Computed values

- intermetallic Nb4Cu [Fmmm, orthorhombic]: DFT (PBEsol) D(E) averaged from about 0.2 eV below to about 0.2 eV above E_F 0.884 states/eV per atom, Voigt–Reuss–Hill shear modulus 55.35 GPa, isotropic Young's modulus in the Voigt–Reuss–Hill (VRH) scheme 150.6 GPa, ν_H 0.360, isotropic aggregate V_P 5.354 km s⁻¹, speed of sound (shear waves, polycrystal) 2.505 km s⁻¹
- intermetallic AgGaSn [Fmmm, orthorhombic], in the unit cell of CuGaSn: DFT (PBEsol) D(E) averaged from about 0.2 eV below to about 0.2 eV above E_F 0.367 states/eV per atom, direction-averaged Drude plasma frequency 8.070 eV, ρ_0λ averaged over transport directions 8.712 10⁻¹⁶ Ω m²
- intermetallic MgSc2Au [P4/mmm, tetragonal]: DFT (r2SCAN) D(E) averaged from about 0.2 eV below to about 0.2 eV above E_F 0.731 states/eV per atom, avg. Fermi velocity v_F 3.717 10⁵ m/s, direction-averaged Drude plasma frequency 4.241 eV, free-carrier plasma energy in the ab plane 4.628 eV, Drude plasma frequency for light polarized along c 3.334 eV, ρ_0λ averaged over transport directions 12.66 10⁻¹⁶ Ω m²
- V3Ga (vanadium-gallium) [Pm-3n, cubic], in the unit cell of Nb3Ga: mBEEF D(E) averaged from about 0.2 eV below to about 0.2 eV above E_F 1.254 states/eV per atom, degree of spin polarisation around E_F -26.57 %, maximum spin magnetic moment on a single atom 0.797 Bohr magnetons